DFT results

r2SCAN predicts that Na₃LiH₄ (space group Pm3̄m, #221) (remark: doubtful: the cell and its end members may not have kept one structure) has an enthalpy of mixing ΔH_mix from the Fm3̄m end members NaH and LiH of 38.29 meV/atom.